Fe incorporated on the Pb sublattice in alpha-PbO<sub>2</sub> (Pbcn) (6.25% Fe) was studied in r2SCAN meta-GGA (remark: doubtful: the moment doesn't fit the electron count, so bands are partly filled on this k-mesh), where its net spin moment of the cell equals 2.996 μB and its largest spin moment on one atom equals 2.318 μB.

Within r2SCAN meta-GGA, a neutral Fe vacancy defect in Sr<sub>3</sub>Ag<sub>2</sub>Fe<sub>2</sub>O<sub>5</sub>S<sub>2</sub> (I4/mmm) (28-atom cell) (remark: not the ground state) is found to have a net spin moment of the cell of 12.01 μB and a largest spin moment on one atom of 3.506 μB.

Within DFT (PBEsol), a neutral Bi vacancy defect in BiGaO<sub>3</sub> (Cm) (30-atom cell) is found to have a net spin moment of the cell of 1 μB and a largest spin moment on one atom of 0.186 μB.

Within DFT (PBEsol), a neutral S vacancy (next to 1 La, 2 Na and 3 Sr) in NaSr2LaS4 (P2/m) (32-atom cell) (remark: doubtful: the moment doesn't fit the electron count, so bands are partly filled on this k-mesh) is found to have a net spin moment of the cell of 1.091 μB and a largest spin moment on one atom of 0.055 μB.

Within DFT (PBEsol), a neutral O interstitial in Zn<sub>2</sub>CrAl<sub>3</sub>O<sub>8</sub> (R-3m) (28-atom cell) is found to have a net spin moment of the cell of 6 μB and a largest spin moment on one atom of 2.452 μB.

Within DFT (PBEsol), Si incorporated on the As sublattice (site 3 of 5) in In<sub>3</sub>Al<sub>3</sub>PAs<sub>5</sub> (Pm) (1 in 10) (remark: doubtful) is found to have a net spin moment of the cell of 0.185 μB and a largest spin moment on one atom of 0.034 μB.

Cu incorporated on the Pd sublattice in BaPdCl<sub>4</sub> (Pbcn) (1 in 4) was studied in DFT (PBEsol), where its net spin moment of the cell equals 1 μB and its largest spin moment on one atom equals 0.480 μB.

Within DFT (PBEsol), Mn incorporated on the Ca sublattice in B1 CaO (1 in 16) is found to have a net spin moment of the cell of 5 μB and a largest spin moment on one atom of 4.351 μB.

Within HSE06 hybrid DFT, a neutral Se vacancy defect in Na<sub>2</sub>Fe<sub>2</sub>OSe<sub>2</sub> (I4/mmm) (35-atom cell) is found to have a net spin moment of the cell of 38 μB and a largest spin moment on one atom of 3.489 μB.

Within DFT (PBEsol), Cs<sub>6</sub>Tl<sub>3</sub>Ti<sub>3</sub>Br<sub>16</sub>Cl<sub>2</sub> (Cm) (middle pair) is found to have a net spin moment of the cell of 3 μB, a largest spin moment on one atom of 0.878 μB and an interaction energy of the pair (negative for attraction) of 0.015 eV.

Within AM05, Te incorporated on the Al sublattice in calcium titanate-type MgAl<sub>2</sub>O<sub>4</sub> (1 in 12) is found to have a net spin moment of the cell of 0.999 μB and a largest spin moment on one atom of 0.336 μB.

Within r2SCAN meta-GGA, Ru incorporated on the Ta sublattice (site 4 of 4) in BaTa<sub>6</sub>O<sub>16</sub> (Amm2) (8.33% Ru) is found to have a net spin moment of the cell of 3 μB and a largest spin moment on one atom of 1.639 μB.

Within r2SCAN meta-GGA, Co incorporated on the Mn sublattice in Li<sub>2</sub>MnBr<sub>5</sub> (Cm) (1 in 4) is found to have a net spin moment of the cell of 2 μB and a largest spin moment on one atom of 3.866 μB.

Neutral fluorine in an interstitial position in CoPbO₆At (#149) (supercell size: 27 atoms) was studied in DFT (PBEsol), where its net spin moment of the cell equals 1.072 μB and its largest spin moment on one atom equals 0.257 μB.

A neutral H interstitial in cubic perovskite CsMnCl<sub>3</sub> (30-atom cell) was studied in WC, where its net spin moment of the cell equals 1 μB and its largest spin moment on one atom equals 4.252 μB.

Within r2SCAN+rVV10, Cr incorporated on the Ti sublattice in 1T-TiS<sub>2</sub> (P-3m1) (1 in 9) (remark: doubtful: the moment doesn't fit the electron count, so bands are partly filled on this k-mesh) is found to have a net spin moment of the cell of 2.742 μB and a largest spin moment on one atom of 2.677 μB.

A neutral Zn vacancy defect (site 3 of 7) in Zn<sub>7</sub>S<sub>4</sub>Te<sub>3</sub> (R3m) (42-atom cell) was studied in r2SCAN+rVV10 (remark: doubtful: the moment doesn't fit the electron count, so bands are partly filled on this k-mesh), where its net spin moment of the cell equals 0.793 μB and its largest spin moment on one atom equals 0.154 μB.

Within DFT-LDA, a neutral O interstitial in FeCo<sub>3</sub> (I4/mmm) (32-atom cell) (remark: doubtful) is found to have a net spin moment of the cell of 50.85 μB.

Within r2SCAN+D3(BJ)-ATM, Cu incorporated on the Si sublattice (site 5 of 8) in 24R-SiC (R3m) (12.5% Cu) (remark: doubtful) is found to have a net spin moment of the cell of 0.120 μB and a largest spin moment on one atom of 0.042 μB.

Within HSE06+D3(BJ), Sc substituting for Ti in TiSn2S2Se4 (P-3m1) (1 in 4) (remark: doubtful) is found to have a net spin moment of the cell of 0.000 μB and a largest spin moment on one atom of 0.000 μB.

Bi incorporated on the Te sublattice in MgCd<sub>3</sub>Te<sub>4</sub> (P-43m) (1 in 16) was studied in r2SCAN+D3(BJ) (remark: doubtful), where its net spin moment of the cell equals 1 μB and its largest spin moment on one atom equals 0.211 μB.

Within r2SCAN meta-GGA, vanadium incorporated on the Ge sublattice in CdGeP<sub>2</sub> chalcopyrite (1 in 8) is found to have a net spin moment of the cell of 1 μB and a largest spin moment on one atom of 1.043 μB.

Within r2SCAN meta-GGA, neutral antisite Se on the In sublattice (next to 4 Se) in CuIn<sub>5</sub>S<sub>4</sub>Se<sub>4</sub> (P-42m) (28-atom cell) (remark: doubtful) is found to have a net spin moment of the cell of 0.333 μB and a largest spin moment on one atom of 0.059 μB.

A neutral Mn vacancy defect (site 2 of 2) in Mn<sub>3</sub>O<sub>4</sub> (I4<sub>1</sub>/a) (28-atom cell) was studied in r2SCAN meta-GGA, where its net spin moment of the cell equals 5 μB and its largest spin moment on one atom equals 4.379 μB.

Within r2SCAN+D3(BJ), a neutral Cu interstitial in ZrBr<sub>2</sub>I<sub>2</sub> (P-1) (30-atom cell) is found to have a net spin moment of the cell of 1 μB and a largest spin moment on one atom of 0.282 μB.

P substituting for S (site 6 of 8) in Mg3Cd2Zn3S8 (Pm) (1 in 16) was studied in DFT (PBEsol) (remark: doubtful: the cell isn't fully relaxed), where its net spin moment of the cell equals 0.556 μB and its largest spin moment on one atom equals 0.162 μB.

A neutral Pd vacancy defect in MnPd<sub>2</sub>O<sub>6</sub> (P-31m) (27-atom cell) was studied in r2SCAN meta-GGA, where its net spin moment of the cell equals 5.001 μB and its largest spin moment on one atom equals 2.444 μB.

Within SCAN+rVV10, a neutral O vacancy defect (site 3 of 5) in V<sub>2</sub>O<sub>5</sub> (Cc) (28-atom cell) is found to have a net spin moment of the cell of 2 μB and a largest spin moment on one atom of 0.823 μB.

A neutral Rb vacancy defect (16-fold site) in Rb<sub>4</sub>Au<sub>2</sub>O (C2/m) (35-atom cell) was studied in r2SCAN+D3(BJ)-ATM, where its net spin moment of the cell equals 1 μB and its largest spin moment on one atom equals 0.098 μB.

P substituting for S (site 2 of 2) in a sheet of Sn3S5Se (1 in 20) was studied in HISS, where its net spin moment of the cell equals 1 μB and its largest spin moment on one atom equals 0.359 μB.

Within DFT (PBEsol), Fe incorporated on the Al sublattice in monoclinic AlNbO<sub>4</sub> (25% Fe) is found to have a net spin moment of the cell of 5 μB and a largest spin moment on one atom of 3.805 μB.

Within r2SCAN meta-GGA, a neutral H interstitial in rock-salt SrS (32-atom cell) is found to have a net spin moment of the cell of 1 μB.